Calculations on tetragonal germanium(II) sulfide in #129 with r2SCAN + spin-orbit coupling (remark: The undoped crystal's own electrons and holes change the coefficient by 10 μV/K or more up to 10¹⁸ per cm³ at 900 K, and the second set's often at heavier doping and lower temperature too. Those values hang on the gap, and on giving electrons and holes the same relaxation time. r2SCAN usually makes a gap too narrow. HSE06 gives these bands a gap of 1.13 eV) yield an intrinsic carrier concentration n_i at T = 600 K of 1.6e+16 per cm³ and an intrinsic carrier concentration n_i at T = 900 K of 6.7e+17 per cm³. Calculations on cubic ordered ZnTe0.75Se0.25 in #215 with HSE06 + spin-orbit coupling yield an intrinsic carrier concentration n_i at T = 900 K of 3.2e+14 per cm³. With r2SCAN + spin-orbit coupling, we obtain for orthorhombic tritin tetraoxide in #55 (remark: The undoped crystal's own electrons and holes change the coefficient by 10 μV/K or more up to 10¹⁸ per cm³ at 900 K, and the second set's often at heavier doping and lower temperature too. Those values hang on the gap, and on giving electrons and holes the same relaxation time. r2SCAN usually makes a gap too narrow. HSE06 gives these bands a gap of 1.77 eV) an intrinsic carrier concentration n_i at T = 600 K of 4e+14 per cm³ and an intrinsic carrier concentration n_i at T = 900 K of 6.1e+16 per cm³. With r2SCAN + spin-orbit coupling, we obtain for monoclinic HfTi2Ni3PdAs4 in #6 (remark: The undoped crystal's own electrons and holes change the coefficient by 10 μV/K or more up to 10²⁰ per cm³ at 300 K, up to 10²¹ at 600 K and up to 10²¹ at 900 K, and the second set's often at heavier doping and lower temperature too. Those values, of which some even have their sign reversed, hang on the overlap, and on giving electrons and holes the same relaxation time. r2SCAN can close a real gap. HSE06 gives these bands no gap) an intrinsic carrier concentration n_i at T = 300 K of 1.9e+20 per cm³, an intrinsic carrier concentration n_i at T = 600 K of 4e+20 per cm³ and an intrinsic carrier concentration n_i at T = 900 K of 7.1e+20 per cm³. With HSE06 + spin-orbit coupling, we obtain for trigonal ordered ZnTe0.8Se0.2 in #156 an intrinsic carrier concentration n_i at T = 600 K of 8.9e+13 per cm³ and an intrinsic carrier concentration n_i at T = 900 K of 8.7e+15 per cm³. Calculations on monoclinic RbCu3S2 in #12 with HSE06 + spin-orbit coupling yield an intrinsic carrier concentration n_i at T = 900 K of 5.1e+15 per cm³. With HSE06 + spin-orbit coupling, we obtain for BeSnAsP in Cc an intrinsic carrier concentration n_i at T = 900 K of 1.4e+16 per cm³. Calculations on hexagonal molybdenum(IV) telluride in #187 with r2SCAN + spin-orbit coupling (remark: The undoped crystal's own electrons and holes change the coefficient by 10 μV/K or more up to 10¹⁹ per cm³ at 900 K, and the second set's often at heavier doping and lower temperature too. Those values hang on the gap, and on giving electrons and holes the same relaxation time. r2SCAN usually makes a gap too narrow. HSE06 gives these bands a gap of 1.25 eV) yield an intrinsic carrier concentration n_i at T = 600 K of 1.5e+16 per cm³ and an intrinsic carrier concentration n_i at T = 900 K of 8.2e+17 per cm³. With r2SCAN + spin-orbit coupling, we obtain for orthorhombic Cu3TaTe2Se2 in #35 an intrinsic carrier concentration n_i at T = 900 K of 5.9e+16 per cm³. Calculations on trigonal In4Sb2S9 in #165 with HSE06 + spin-orbit coupling yield an intrinsic carrier concentration n_i at T = 900 K of 4.8e+16 per cm³. Calculations on tetragonal Pt2CuIn in #123 with r2SCAN + spin-orbit coupling (remark: The undoped crystal's own electrons and holes change the coefficient by 10 μV/K or more up to 10²¹ per cm³ at 300 K, up to 10²¹ at 600 K and up to 10²¹ at 900 K, and the second set's often at heavier doping and lower temperature too. Those values hang on the overlap, and on giving electrons and holes the same relaxation time) yield an intrinsic carrier concentration n_i at T = 300 K of 2.4e+21 per cm³, an intrinsic carrier concentration n_i at T = 600 K of 2.5e+21 per cm³ and an intrinsic carrier concentration n_i at T = 900 K of 2.6e+21 per cm³. With r2SCAN + spin-orbit coupling, we obtain for V2Mo2O11 in R-3m (remark: The undoped crystal's own electrons and holes change the coefficient by 10 μV/K or more up to 10¹⁸ per cm³ at 600 K and up to 10¹⁹ at 900 K, and the second set's often at heavier doping and lower temperature too. Those values, of which some even have their sign reversed, hang on the gap, and on giving electrons and holes the same relaxation time. r2SCAN usually makes a gap too narrow. HSE06 gives these bands a gap of 1.74 eV) an intrinsic carrier concentration n_i at T = 600 K of 4.6e+16 per cm³ and an intrinsic carrier concentration n_i at T = 900 K of 2.2e+18 per cm³.